Calculated properties

PET-OMAD-S (machine-learned potential) predicts that CuHg2TlSe4 [Cm] has a softest optical mode frequency at q = 0 (negative if unstable) of 19.85 cm-1. DFT (PBEsol) predicts that LiTaPt2 [P4/mmm] has a softest optical mode frequency at q = 0 (negative if unstable) of 98.55 cm-1. DFT (PBEsol) predicts that Hf3PdNi2 [P4/mmm] has a softest optical mode frequency at q = 0 (negative if unstable) of 51.06 cm-1. PET-OMat-S (machine-learned potential) predicts that Co2AuSn [P4/mmm] has a softest optical mode frequency at q = 0 (negative if unstable) of 86.66 cm-1.